Calculated properties

* cubic Ba2AgH6 (Fm-3m): r2SCAN density 4.85 g/cm³, cohesive energy 2.61 eV/atom, states at Fermi level 0.382 per eV per atom
* cubic RhPb2 (Fm-3m): r2SCAN density 11.88 g/cm³, energy above competing phases 26 meV/atom, cohesive energy 3.79 eV/atom, states at Fermi level 0.49 per eV per atom
* NbOF3 (Fmmm): r2SCAN+rVV10 density 4.14 g/cm³, cohesive energy 5.71 eV/atom
* orthorhombic BiP (Cmc21): LDA density 8.13 g/cm³, states at Fermi level 0.10 per eV per atom
* monoclinic Cs2Si2Se5 (C2/c): r2SCAN+rVV10 density 3.92 g/cm³, energy above competing phases -42 meV/atom, cohesive energy 3.75 eV/atom
* SrZnGe (P63/mmc): r2SCAN+rVV10 density 5.19 g/cm³, energy above competing phases -81 meV/atom, cohesive energy 3.20 eV/atom, states at Fermi level 0.14 per eV per atom
* SrBi2O6 (P-31m): r2SCAN density 6.92 g/cm³, energy above competing phases 21 meV/atom, cohesive energy 4.09 eV/atom
* rhombohedral Ag5Ge (R32): PBEsol density 10.14 g/cm³, states at Fermi level 0.29 per eV per atom
* monoclinic ScZr2O5Br (P21/m): r2SCAN+D4 density 5.03 g/cm³, energy above competing phases 26 meV/atom
* ZrAl2Si (I4/mmm): r2SCAN density 4.32 g/cm³, energy above competing phases 43 meV/atom, cohesive energy 4.86 eV/atom, states at Fermi level 0.41 per eV per atom
* orthorhombic CuS (Amm2): PBEsol density 4.89 g/cm³, states at Fermi level 0.28 per eV per atom; vs experiment: CuS (covellite, P63/mmc): density = 4.602 g/cm³ (calculated from unit cell)
* B33 ZrNi: r2SCAN density 7.52 g/cm³, energy above competing phases -68 meV/atom, cohesive energy 5.63 eV/atom, states at Fermi level 0.49 per eV per atom; vs experiment: cohesive energy = 5.88 eV per atom (B33 (CrB type))
* monoclinic SrSbSeF (C2/m): r2SCAN+rVV10 density 5.33 g/cm³, energy above competing phases 18 meV/atom, cohesive energy 4.31 eV/atom, states at Fermi level 0.01 per eV per atom
* rhombohedral KPb3SbTe5 (R3m): r2SCAN+rVV10 density 6.75 g/cm³, energy above competing phases 3 meV/atom, cohesive energy 3.09 eV/atom
* NaAg2YCl6 (R-3): r2SCAN+rVV10 density 3.59 g/cm³, energy above competing phases 20 meV/atom, cohesive energy 3.72 eV/atom
* stibiotantalite (TaSbO4): r2SCAN+rVV10 density 7.63 g/cm³, energy above competing phases -40 meV/atom, cohesive energy 6.23 eV/atom; vs experiment: density = 7.53 g/cm³ (stibiotantalite, calculated from X-ray cell)
* hexagonal Ti2BS (P63/mmc): r2SCAN density 4.33 g/cm³, energy above competing phases 62 meV/atom, cohesive energy 5.85 eV/atom, states at Fermi level 0.53 per eV per atom
* orthorhombic Be(OH)F (P212121): r2SCAN+rVV10 density 2.25 g/cm³, energy above competing phases 27 meV/atom, cohesive energy 4.97 eV/atom
* hexagonal SrPt3Be2 (P6/mmm): r2SCAN density 12.23 g/cm³, states at Fermi level 0.26 per eV per atom
* orthorhombic Na2TiSe2S (Imm2): r2SCAN+rVV10 density 3.53 g/cm³, cohesive energy 4.00 eV/atom
* cubic ScMnRh2 (Fm-3m): r2SCAN density 8.34 g/cm³, cohesive energy 5.32 eV/atom, states at Fermi level 0.558 per eV per atom
* tetragonal RbZn2Sb2 (I4/mmm): r2SCAN density 5.27 g/cm³, energy above competing phases -3 meV/atom, cohesive energy 2.10 eV/atom, states at Fermi level 0.21 per eV per atom
* orthorhombic CuGeSe2Br (Pmn21): r2SCAN+D4 density 5.01 g/cm³, energy above competing phases 6 meV/atom
* rhombohedral NaSn2As2 (R-3m): r2SCAN density 5.25 g/cm³, energy above competing phases -12 meV/atom, cohesive energy 2.98 eV/atom, states at Fermi level 0.30 per eV per atom
* orthorhombic Rb2CoH5 (Cmcm): r2SCAN density 3.03 g/cm³, cohesive energy 2.44 eV/atom
* Na2LuScO4 (R-3m): r2SCAN density 5.55 g/cm³, energy above competing phases 15 meV/atom, cohesive energy 5.81 eV/atom
* LaIrSi2 (Cmcm): r2SCAN density 8.26 g/cm³, energy above competing phases -5 meV/atom, cohesive energy 6.11 eV/atom, states at Fermi level 0.46 per eV per atom
* tetragonal Ni5GaAs (P4/mmm): r2SCAN density 8.73 g/cm³, energy above competing phases -22 meV/atom, cohesive energy 4.42 eV/atom, states at Fermi level 0.15 per eV per atom
* monoclinic Li3Be2I7 (C2): r2SCAN+rVV10 density 3.99 g/cm³, cohesive energy 2.88 eV/atom
* rhombohedral CsBe2(BO3)F2 (R32): r2SCAN+rVV10 density 3.43 g/cm³, energy above competing phases -24 meV/atom, cohesive energy 5.87 eV/atom
* YOS (I4/mmm): r2SCAN+rVV10 density 4.31 g/cm³, energy above competing phases 77 meV/atom, cohesive energy 6.32 eV/atom
* LaSBr (P4/nmm): PBE density 4.78 g/cm³, energy above competing phases 59 meV/atom, cohesive energy 4.99 eV/atom; vs experiment: LaSBr (CeSI type, orthorhombic, Pbca): density = 4.72 g/cm³ (X-ray density)